Compound & Case & Method & Remark & Electron potential energy in vacuum outside the positive polar surface minus that outside the negative one [eV] \\
\hline
freestanding ZrO$_2$ membrane with (111) faces and 5 cation layers, derived from the polar oIII polymorph (Pca2_1) & polar axis c, with 2 H2O taken up on each face and 1 × (H⁺ taken off on the positive face and H⁺ added on the negative face) per 46 Å² cell & PBEsol on r2SCAN+rVV10 geometries & not checked against measurements; sensitive to the arrangement of H & -0.45 \\
a free-standing (011) film of 8 cation layers cut from polar orthorhombic (Pca21) Hf0.5Zr0.5O2 & polar axis c, Hf and Zr in alternate planes, with 1 × (OH⁻ added on the positive face and H⁺ added on the negative face) per 37 Å² cell & r2SCAN on r2SCAN+rVV10 geometries & not checked against measurements; sensitive to the arrangement of H & 1.26 \\
freestanding HfO$_2$ membrane with (011) faces and 8 cation layers, derived from the polar oIII polymorph (Pca2_1) & polar axis c, at +3% biaxial strain, with 1 × (OH⁻ added on the positive face and H⁺ added on the negative face) per 39 Å² cell & r2SCAN+rVV10 & not checked against measurements; sensitive to the arrangement of H & 1.80 \\